DFT results

[r2SCAN] ZrAuZn (space group P-6m2): Zn NQCC (absolute value) = 23.4 MHz, highest-frequency Zn NQR line = 7.02 MHz
[r²SCAN+rVV10] CFeSr (space group P4/nmm): ε2^inter(0.5 eV) = 72, ε2^inter(0.75 eV) = 32, ε2^inter(1 eV) = 14, ε2^inter(1.25 eV) = 11, ε2^inter(1.5 eV) = 15, ε2^inter(2 eV) = 14